Computed values

- NaHoTi2O6 (space group P2_1/m): hybrid DFT (HSE06) (remark: 4f levels left out) computed energy band gap 3.88 eV
- TlTaF8 (space group Cmmm), (010) surface: HSE06, as a correction to r²SCAN+rVV10 (remark: about 0.5 eV less on a face of like energy) HSE06-calculated ionization energy (IE) 12.10 eV, electron affinity (EA) from the HSE06 hybrid functional 6.23 eV
- CaCdTe2 (space group R-3m): r²SCAN+rVV10 heat of formation -1.12 eV atom⁻¹
- Ca2Pd6B (space group Fm-3m): DFT-PBEsol bulk modulus 134 GPa
- InAlSe2 (space group I4/mcm): r²SCAN+rVV10 volume per atom 25.3 Å^3/atom
- AlSF (space group P-6m2), (11-20) facet: DFT (r2SCAN) γ_surf 0.15 J/m²
- NaLiBi2O6 (space group R3): hybrid DFT (HSE06) computed energy band gap 2.91 eV
- Ti2CoBeAl2 (space group Cmcm), (111) surface: DFT (r2SCAN) γ_surf 2.09 J/m²